Within r2SCAN, ZrIBr (Pnnm) (no spin) is found to have a theoretical density of 5.59 g/cc and an E_coh of 4.00 eV/atom.
Within HSE06, ZnAu₂GeS₄ (P4̄) (temperature: 300) is found to have a lattice thermal conductivity along the c axis at 300 K (BTE, HSE06) of 6.58 W/(m·K).
Within r2SCAN, a (201) slab of TaNb₂B₂ (P4/mbm) is found to have a surface energy σ of 3.10 J/m².
Cu₂MgIn₂S₅ (Cm) was studied in strained cells' levels (r²SCAN, without spin-orbit coupling), where its deformation potential Ξ of the conduction band equals 4.2 eV.
Be₃PdTe₄ (P4₂/mmc) was studied in r²SCAN+rVV10, where its bulk elastic modulus equals 65 GPa.
Mo₃Tc₄RuAl₂ (P4/mmm) was studied in PBEsol, where its volume per atom equals 14.3 Å³/atom.
BaPdP₂O₇ (Pnma) was studied in HSE06, where its calculated smallest direct band-gap energy Eg,dir equals 3.28 eV and its calculated energy gap including spin-orbit interaction equals 3.23 eV.
CsBa₂SiO₄F (I4/mcm) was studied in G0W0 with spin-orbit coupling, where its calculated bandgap energy equals 7.03 eV.
Within r²SCAN+rVV10, from the Fermi surface, ScAgCd (I4mm) is found to have an average plasma frequency ωp of 2.88 eV.
GaGe2 (I41/amd) was studied in r2SCAN, where its ΔHf equals 0.08 eV/atom.
The (001) surface of YNiSi2 (Cmcm) (no spin) was studied in r2SCAN, where its electron work function equals 4.12 eV.
Within r²SCAN+rVV10, Ta₂Fe₄ZnSn (P4/mmm) is found to have a bulk elastic modulus of 162 GPa.
A (201) slab of τ-MnAl (P4/mmm) was studied in r2SCAN, where its electron work function equals 4.33 eV.
GaVO₄ (C2/m) was studied in r²SCANh, where its optical permittivity ε_opt equals 4.71, its frequency of the lowest Γ-point optical mode equals 103 1/cm, its max. Gamma-point phonon frequency (incl. LO/TO splitting) equals 1090 1/cm, its birefringence in the static limit equals 3.94 and its lowest IR-active phonon frequency equals 137 1/cm.
Ti₈C₃N₄ (C2/m) was studied in r2SCAN, where its net magnetic moment μ equals 0.00 μB per atom.
Within r2SCAN, Y₂AuH₄ (I4/mmm) is found to have a net magnetic moment μ of 0.00 μB per atom.
Within r2SCAN, Re3IrSi4 (R3) is found to have a shear modulus of 103 GPa and an E-modulus of 272 GPa.
Ag2GeTe3 (Cmc21) was studied in r²SCAN+rVV10, where its theoretical density equals 6.04 g/cc, its energy relative to the most stable decomposition products equals 19 meV/atom and its E_coh equals 3.03 eV/atom.
Within r²SCAN+rVV10, In₃Ta₂O₆ (P6₃/mcm) is found to have a ΔHf of -2.24 eV/atom.
Within r2SCAN, RuIr₃O₈ (Immm) is found to have an avg. imaginary dielectric constant from band-to-band transitions (800–2500 nm) of 15.5, a mean absorption cross section per unit volume of a small sphere in water at wavelengths from 700 to 1350 nm of 14.3 μm² per μm³ and a mean absorption cross section per unit volume of a small sphere in water at wavelengths from 400 to 700 nm of 17.3 μm² per μm³.
Within optB86b-vdW, NbWO4 (Cmmm) is found to have a ΔHf of -2.34 eV/atom.
Ag2ZnSiTe4 (I-4) (temperature: 600, bands: hse06, carriers: electrons, doping: 19) was studied in phonons at Γ and the response to a field (r²SCAN), where its static dielectric constant εs (AMSET input) equals 11.3 and its effective polar phonon energy equals 21 meV.
GeS₂ (I4̄2d) was studied in r2SCAN, where its reflectance at a wavelength of 58.4 nm from time-dependent density functional theory equals 8.9 %, its reflectance at a wavelength of 30.4 nm from time-dependent density functional theory equals 0.19 %, its TD-DFT optical penetration depth δp at λ = 58.4 nm equals 22.8 nm and its TD-DFT optical penetration depth δp at λ = 30.4 nm equals 133.6 nm.
Li₃NiIr₅Zn (Cm) was studied in r2SCAN, where its theoretical density equals 13.94 g/cc, its energy relative to the most stable decomposition products equals 38 meV/atom, its E_coh equals 4.85 eV/atom and its electronic DOS g(EF) equals 0.55 per eV per atom.